Simulation summary

r2SCAN gives Rb5NaSOTe in P4mm (remark: doubtful) a reciprocal of the direction-averaged inverse hole effective mass of 2.139 m₀.
optPBE-vdW predicts that Bi2Sb4O8S in P-1 has a reciprocal of the direction-averaged inverse hole effective mass of 1.191 m₀.
PBEsol predicts that RbAg3Te2 in P-3m1 has a reciprocal of the direction-averaged inverse hole effective mass of 0.454 m₀, a modulus of rigidity (Hill average) of 7.94 GPa, an E_VRH of 19.83 GPa, a C11 of 32.40 GPa and a C12 of 10.18 GPa.
AM05 gives GaAuMg2Se4 in I-42m a reciprocal of the direction-averaged inverse hole effective mass of 0.402 m₀.
r2SCAN-L predicts that ordered Cs0.5Rb1.5Se in P-4m2 has a reciprocal of the direction-averaged inverse hole effective mass of 2.377 m₀.
PBEsol predicts that GaMg2AsN4 in Pmn2_1 (remark: doubtful) has a reciprocal of the direction-averaged inverse hole effective mass of 1.511 m₀.
PBEsol gives K2SbO3F in I4mm a reciprocal of the direction-averaged inverse hole effective mass of 1.296 m₀, a modulus of rigidity (Hill average) of 38.06 GPa, an E_VRH of 96.63 GPa, a C11 of 181.3 GPa and a C12 of 37.24 GPa.
SG4 gives Be2Cd3S4Se in R3m a reciprocal of the direction-averaged inverse hole effective mass of 0.344 m₀.
PBEsol predicts that Zn2LiNa3Ge2Se8 in P1 has a reciprocal of the direction-averaged inverse hole effective mass of 0.634 m₀, a modulus of rigidity (Hill average) of 8.93 GPa, an E_VRH of 24.33 GPa, an ω_max(Γ) of the simulation cell of 326.4 cm-1, a Voigt-Reuss-Hill Poisson ratio ν_VRH of 0.362 and an aggregate compressional wave velocity VP of 3.242 km s⁻¹.
r2SCAN+SOC predicts that Ga2AgAsSe2 in I-4m2 (remark: doubtful: the gap is so narrow that the bands may be inverted) has a reciprocal of the direction-averaged inverse hole effective mass of 0.113 m₀.
r2SCAN predicts that GaSc6YN8 in Cmmm has a reciprocal of the direction-averaged inverse hole effective mass of 0.379 m₀.
r2SCAN gives V2HgO6 in Amm2 (remark: doubtful) a reciprocal of the direction-averaged inverse hole effective mass of 2.166 m₀.
LDA predicts that KAgCu2Br4 in I222 has a reciprocal of the direction-averaged inverse hole effective mass of 1.217 m₀.
HLE17 gives Zn4PbSe5 in Imm2 (remark: doubtful) a reciprocal of the direction-averaged inverse hole effective mass of 0.979 m₀.
vdW-DF2 predicts that LaCuO2 in Pmma has a reciprocal of the direction-averaged inverse hole effective mass of 1.297 m₀.
LDA predicts that PbAl2Br6 in R3 has a reciprocal of the direction-averaged inverse hole effective mass of 0.944 m₀, a modulus of rigidity (Hill average) of 6.00 GPa, an E_VRH of 15.39 GPa, a C11 of 23.25 GPa and a C12 of 6.70 GPa.
PBEsol gives LuSeCl in F-43m a reciprocal of the direction-averaged inverse hole effective mass of 0.576 m₀, a modulus of rigidity (Hill average) of 18.13 GPa, an E_VRH of 50.04 GPa, a C11 of 156.3 GPa and a C12 of 25.90 GPa.
SCAN gives Cd3PbS2Te2 in P3m1 a reciprocal of the direction-averaged inverse hole effective mass of 0.336 m₀.
MVS predicts that AlCuBeSe3 in Cm (remark: doubtful) has a reciprocal of the direction-averaged inverse hole effective mass of 1.027 m₀.
r2SCAN+D3(BJ) gives MgCaRb2Sb2 in P-4m2 (remark: doubtful) a reciprocal of the direction-averaged inverse hole effective mass of 0.881 m₀.
LDA predicts that Si2STeSe2 in Cm (remark: doubtful: it relaxed to a cell whose proportions differ from the given one's by over 8%) has a reciprocal of the direction-averaged inverse hole effective mass of 1.242 m₀ and an ω_max(Γ) of the simulation cell of 531.6 cm-1.
PBEsol predicts that Cu2MgSiS2Se2 in Fmm2 has a reciprocal of the direction-averaged inverse hole effective mass of 0.466 m₀, a modulus of rigidity (Hill average) of 26.70 GPa, an E_VRH of 71.59 GPa, a Voigt-Reuss-Hill Poisson ratio ν_VRH of 0.341 and an aggregate compressional wave velocity VP of 5.130 km s⁻¹.
HLE16 gives GaPtZrLi in F-43m (remark: doubtful) a reciprocal of the direction-averaged inverse hole effective mass of 0.856 m₀.
r2SCAN gives K2PF5 in I4mm (remark: doubtful) a reciprocal of the direction-averaged inverse hole effective mass of 4.442 m₀.